Simulation summary

Formula	System	Functional	Remark	Result
CH<sub>3</sub>C(O)<sub>2</sub>CHC(CH<sub>3</sub>)O(ad) → acac(ad) + O(ad) on ruthenium (10-15)	acac: acetylacetonate	rev-vdW-DF2	not checked against measurements	reaction energy (each species adsorbed separately) -0.90 eV
TiN (100), bare	reaction [C6H5N]H* + MoF6 → [C6H5N]MoF5* + HF at a full inhibitor layer of aniline (bound by aniline → C6H6N* + ½ H2; 4.5 per nm²), less one molecule per cell,, 1.78 nm² periodic slab model	optB88-vdW//r²SCAN+rVV10	not checked against measurements	reaction energy (from the separated reactants to the separated products) -2.35 eV
phosphosilicate glass (PSG) with P:Si = 1:8 (Si<sub>32</sub>P<sub>4</sub>O<sub>74</sub> model)	reaction P-O + H2O → P-OH + H-O of one molecule with one P-O bond, one bond chosen as representative, 1.59 Å long, coordination 4 O at the attacked P and 2 P at the leaving O, angle at that O 133°	r²SCAN on r²SCAN+rVV10 geometries	the same calculation in r2SCAN+rVV10 missed its lab check on reaction energies; the glass is a bond-switching model	reaction energy (from the free gas and the empty glass, negative if favourable) 0.02 eV
the reaction Ni(tmeda)Cl2* + AlCl2* → Ni(tmeda)Cl* + AlCl3* on Al/Ni-terminated NiAl(110)	tmeda: tetramethylethylenediamine	optB88-vdW//rev-vdW-DF2	this method puts whole depositions too far uphill	reaction energy (each species adsorbed separately) -1.21 eV